First-principles data

Mn(SO4)(OH)(H2O)4⁻ (aq) (octahedral, sextet, ligand bound by 1 sulfuryl O; ligand, in any protonation state: sulfate) was studied in ωB97M-V/SMD//B3LYP-D4 with 12 explicit outer waters, where its total IAO charge on the outer water molecules equals -0.26 e. [Zn(C10H12N2O8)(OH)]3- in aqueous media (octahedral, singlet, ligand bound by 2 amine N and 3 carboxyl O; ligand, in any protonation state: ethylenediaminetetraacetate) was studied in ωB97M-V/SMD//B3LYP-D4 with 12 explicit outer waters, where its total IAO charge on the outer water molecules equals -0.89 e. Within ωB97M-V/SMD//B3LYP-D4 with 12 explicit outer waters, [Mn(C5H7O2)(OH)(H2O)3](aq) (octahedral, sextet, ligand bound by 2 carbonyl O; ligand, in any protonation state: acetylacetonate) is found to have a total IAO charge on the outer water molecules of -0.11 e. [Sc(C4H3O6)(H2O)4](aq) (capped trigonal prismatic, singlet, ligand bound by 1 alcohol O and 2 carboxyl O, protonated at alcohol O; ligand, in any protonation state: L-tartrate) was studied in ωB97M-V/SMD//B3LYP-D4 with 12 explicit outer waters, where its total IAO charge on the outer water molecules equals 0.16 e. the [Ce(C2H7O7P2)(H2O)7]3+ cation in aqueous media (tricapped trigonal prismatic, singlet, ligand bound by 2 phosphoryl O, protonated at alcohol O and phosphoryl O ×3; ligand, in any protonation state: 1-hydroxyethane-1,1-diphosphonate) was studied in ωB97M-V/SMD//B3LYP-D4 with 12 explicit outer waters, where its total IAO charge on the outer water molecules equals 0.98 e. Within ωB97M-V/SMD//B3LYP-D4 with 12 explicit outer waters, aqueous [Fe(C10H13N2O8)(H2O)] (pentagonal bipyramidal, sextet, ligand bound by 2 amine N and 4 carboxyl O, protonated at carboxyl O; ligand, in any protonation state: ethylenediaminetetraacetate) is found to have a total IAO charge on the outer water molecules of -0.09 e. Within ωB97M-V/SMD//B3LYP-D4 with 12 explicit outer waters, [AsO(C2O4)(OH)]2- (solvent: water) (trigonal pyramidal, singlet, ligand bound by 1 carboxyl O; ligand, in any protonation state: oxalate) is found to have a total IAO charge on the outer water molecules of -0.60 e. [Ru(C2H4NO2)(OH)3(H2O)](aq) (octahedral, triplet, ligand bound by 1 amine N and 1 carboxyl O; ligand, in any protonation state: glycinate) was studied in ωB97M-V/SMD//B3LYP-D4 with 12 explicit outer waters, where its total IAO charge on the outer water molecules equals -0.01 e. Within ωB97M-V/SMD//B3LYP-D4 with 12 explicit outer waters, aqueous [Ce(C2H6O7P2)(H2O)7]²⁺ (tricapped trigonal prismatic, singlet, ligand bound by 2 phosphoryl O, protonated at alcohol O and phosphoryl O ×2; ligand, in any protonation state: 1-hydroxyethane-1,1-diphosphonate) is found to have a total IAO charge on the outer water molecules of 0.67 e. Within ωB97M-V/SMD//B3LYP-D4 with 12 explicit outer waters, aqueous [Pt(C3H4N2)(OH)4(H2O)] (octahedral, singlet, ligand bound by 1 ring N, protonated at ring N; ligand, in any protonation state: pyrazole) is found to have a total IAO charge on the outer water molecules of -0.15 e. Within ωB97M-V/SMD//B3LYP-D4 with 12 explicit outer waters, TeO(H2PO4)2(OH)3⁻ (aq) (octahedral, singlet, ligand bound by 2 phosphoryl O, protonated at phosphoryl O ×4; ligand, in any protonation state: phosphate) (remark: a species may have a lower form) is found to have a total IAO charge on the outer water molecules of 0.05 e. [Ca(SO4)(H2O)7](aq) (square antiprismatic, singlet, ligand bound by 1 sulfuryl O; ligand, in any protonation state: sulfate) was studied in ωB97M-V/SMD//B3LYP-D4 with 12 explicit outer waters, where its total IAO charge on the outer water molecules equals 0.15 e.